Simulation summary

LiCd5O3F5 (R3m), +1% biaxial strain in the (0001) plane; HSE06@PBE; computed band gap 2.3 eV
AlTaO4 (Cmmm, orthorhombic); DFT (PBE); hole mass (harmonic mean over directions) 1.685 m_e
Ga3AlN3Sb (P3m1), +3% biaxial strain in the (0001) plane; rev-vdW-DF2; volume 16 Å³/atom
La2Ti2O5Te (P4/mmm, tetragonal); MACE-MPA-0 (machine-learned potential); volume 16 Å³/atom
AlB3As4 (P-43m, cubic), -4.5% biaxial strain in the (001) plane; DFT-LDA (remark: doubtful: it includes the strain energy of another functional's geometry); energy relative to the unstrained cell 45.99 meV/atom
TiPt4Al (F-43m, cubic); DFT (PBEsol); formation energy -0.4 eV/atom
NbN (Fm-3m, cubic); rev-vdW-DF2; mean Fermi velocity 8.621 10⁵ m/s
hcp Ru (P63/mmc); optB86b-vdW; elastic constant C13 186.2 GPa; elastic constant C33 682.4 GPa; elastic constant C44 197.6 GPa; Poisson's ratio (Hill average) 0.243; longitudinal speed of sound in a polycrystal 7.012 km/s; transverse speed of sound in a polycrystal 4.084 km/s; vs lab value: C13 = 168.2 GPa (hcp, single crystal, 298 K), C33 = 640.5 GPa (hexagonal, single crystal, 293 K, ultrasonic), C44 = 180.6 GPa (hcp), Poisson's ratio = 0.25 (hcp, 298 K, annealed), longitudinal speed of sound = 6530 m/s, transverse speed of sound = 3740 m/s (hcp)
FeCrO4, sheet, +3% uniaxial strain in its plane, at right angles to a shortest lattice vector; DFT (PBEsol); computed band gap 0.0 eV
ScSbSe3 (R3m, rhombohedral), at 8 GPa; DFT (PBEsol); volume 21 Å³/atom
VSSe (P3m1, trigonal); PBE+D3(BJ); volume 18 Å³/atom
PdNi3Si4 (Amm2, orthorhombic); DFT-LDA (remark: doubtful: it includes the strain energy of another functional's geometry); formation energy -0.5 eV/atom
Al2O3 (R3m, rhombohedral); r2SCAN meta-GGA; computed smallest direct gap 5.085 eV; vs lab value: Al2O3 (sapphire, R-3c): band gap = 9.0 eV
MgCdZn2O4 (R3m), +0.75% biaxial strain in the (11-20) plane; DFT (PBEsol); energy relative to the unstrained cell 0.679 meV/atom; mean in-plane stress, positive in tension 1.422 GPa
PbMg3S4 (R3m, rhombohedral), at 1 GPa; r2SCAN meta-GGA (remark: doubtful); hole mass (harmonic mean over directions) 2.270 m_e
Tl3Ga3Se5Te (Cm); HSEsol; computed band gap 0.4 eV
TaVO4 (P-42_1m, tetragonal); DFT-LDA; density of states within about 0.4 eV of the Fermi level 0.392 states/eV per atom; spin polarisation near the Fermi level 76.77 %; largest spin moment on one atom 1.621 μB
Ta3Nb5N8 (Pm); DFT (PBEsol); formation energy -1.3 eV/atom
Ti2NbAl5 (Pmm2, orthorhombic); PET-OMat-S (machine-learned potential) (remark: without LO-TO splitting); highest zone-center phonon frequency 349 cm-1
TaSbO5 (I4mm, tetragonal), at 3 GPa; MACE-MPA-0 (machine-learned potential); volume 18 Å³/atom
Sr2SiN2Cl2 (C2/m, monoclinic); SevenNet-0 (machine-learned potential); bulk modulus 40 GPa
ordered Hf0.5Zr0.5SiO4 (C2/m, monoclinic); r2SCAN meta-GGA; mean distance from the Si site to its 7 nearest neighbours 2.272 Å
CoS2 (Pa-3, cubic); r2SCAN meta-GGA; net magnetic moment 0.3 μB/atom; vs lab value: saturation moment per atom = 0.28 μB (bulk, printed per Co atom)
AlPO4 (I-4, tetragonal), +2.4% uniaxial strain along [110], other dimensions held; DFT (PBEsol); mean electron effective mass 0.57 m_e